Simulation summary

Within HSE06 hybrid DFT, Ta at an interstitial site in corundum (Al<sub>2</sub>O<sub>3</sub>) (charge 0, spin 1/2, about C1 symmetry) is found to have a summed spin population Σρ(Al) of 0.07 electrons, a summed spin population Σρ(O) of 0.26 electrons and a summed spin population Σρ(Ta) of 0.67 electrons.